[r2SCAN+rVV10] radium strontium selenide Ra₃SrSe₄ (space group Cmmm, No. 65): ΔHf = -2.3 eV per atom
[r2SCAN] SmFe₄Al₈ intermetallic (space group I4/mmm, No. 139): ΔHf = -0.4 eV per atom
[r2SCAN] MgRu2Sn (space group Fm-3m): ΔHf = -0.1 eV per atom
[r2SCAN+rVV10] BiInS2 (space group P3m1): ΔHf = -0.5 eV per atom